Computed values

Within vdW-DF-cx, an atomically thin sheet of CaMgP2Se6 (R3) (2 layers) is found to have a calculated band gap of 2.4 eV.
Within HISS, Co2NbRu4Ta (P4/mmm) is found to have a density of states within about 0.4 eV of the Fermi energy of 0.669 states/eV per atom.
a (11-20)-oriented GaRhSr2 surface (R3m) (4.3 Å film) was studied in hybrid DFT (HSE06) (remark: doubtful: it includes the strain energy of another functional's geometry), where its surface energy equals 0.5 J/m².
Within PBEsol+DMFT, a Fe-for-Cd substitution in α-CdP2 (25% Fe) is found to have a largest paramagnetic-state d-shell local moment at long times of 3.789 Bohr magnetons and a maximum equal-time d-shell moment of 3.835 Bohr magnetons.
Within HSE06+D3(BJ), an In-for-Ti substitution in HfSe3TeTi (P21/m) (1 in 4) (remark: doubtful: the average over energy may be far from the value at the Fermi level itself, and can even change the other way) is found to have a density of states within about 0.4 eV of the Fermi energy of 0.222 states/eV per atom.
Within r2SCAN+D3(BJ), V substituting for Te in Na2SiTeO6 (R3) (1 in 4) is found to have a substitution energy of -2.2 eV.
The neutral H interstitial in OV (P4/nmm) (32-atom cell) was studied in vdW-DF-cx (remark: doubtful: the cells may differ in a second way, such as a distortion that only some of them made, so their differences needn't come from the stated change), where its density of states within about 0.4 eV of the Fermi energy equals 0.452 states/eV per atom.
A S-for-C substitution in CHf2N3Ti2 (P4/mmm) (1 in 4) was studied in DFT (LDA) (remark: doubtful: it includes the strain energy of another functional's geometry), where its substitution energy equals 0.0 eV.
Within hybrid DFT (HSE06), the (001) surface of SrY2F8 (C2) (5.1 Å film) is found to have a surface energy of 0.4 J/m².
Within DFT (PBEsol), a (100)-oriented Hg3Te4Zn surface (I-42m) (16.0 Å film) is found to have an E_vac − E_VBM of 5.1 eV.
Within r2SCAN+rVV10, Cu substituting for Pd in Nb2MnPd (P4/mmm) (1 in 8) is found to have a substitution energy of 1.1 eV.
Within DFT (r2SCAN), neutral In on the Pd site (site 1 of 5) in In3Pd12W (P4/mmm) (32-atom cell) is found to have a density of states within about 0.4 eV of the Fermi energy of 0.494 states/eV per atom.
C2KPdRb (P3m1) was studied in hybrid DFT (HSE06), where its calculated largest energy gap near the Fermi level equals 2.385 eV and its calculated highest occupied to lowest unoccupied eigenvalue gap equals 2.385 eV.
Within SOGGA, In2Ni9Sb (P4/mmm) is found to have a density of states within about 0.4 eV of the Fermi energy of 1.073 states/eV per atom, a degree of spin polarisation around EF of -10.55 % and a largest atomic spin magnetic moment of 0.150 Bohr magnetons.
SmTl9Te6 (I4/m) was studied in hybrid DFT (HSE06), where its density of states within about 0.4 eV of the Fermi energy equals 0.458 states/eV per atom, its degree of spin polarisation around EF equals 32.93 % and its largest atomic spin magnetic moment equals 5.754 Bohr magnetons.
Within rev-vdW-DF2, high-pressure clinoenstatite (MgO3Si) is found to have a calculated largest energy gap near the Fermi level of 4.821 eV and a calculated highest occupied to lowest unoccupied eigenvalue gap of 4.821 eV. In the lab, MgO3Si (enstatite, Pbca) shows a band gap of 8.8 eV (300 K, normal-incidence specular reflectance).